Computed values

The (100) surface of ordered Hg₀.₅Zn₀.₅Se₀.₅Te₀.₅ in Pmn2₁, No. 31 (4.3 Å thick layer) was studied in r2SCAN, where its surface energy per unit area equals 0.18 J m⁻². Within PBEsol, the (10-10) surface of CaPt₂In in P6₃/mmc, No. 194 (11.8 Å thick layer) is found to have a calculated bandgap of 0.00 eV. Within PET-OMat-S (machine-learned potential), Mg₅Rh₆Te in Cmmm, No. 65 (remark: without LO-TO splitting) is found to have an ω_max(Γ) of 325 cm⁻¹. A B substitutional on Ga (next to 3 P and 1 Sb) in ordered Ga₀.₅Al₀.₅P₀.₇₅Sb₀.₂₅ in Pm, No. 6 (substitution level 1/8) was studied in r2SCAN, where its ΔE_sub equals 1.41 eV.